We ran r2SCAN meta-GGA on Sc2AsPO8 (I-4m2) (uniaxial strain ε = +3% along [100]) (remark: doubtful) and found that its electron effective mass is 0.90 m_e. When indium metal (Fm-3m) is calculated with LDA+SOC, the density of states within about 0.2 eV of the Fermi level is 0.415 states/eV per atom and the mean Fermi velocity is 15.04 10⁵ m/s.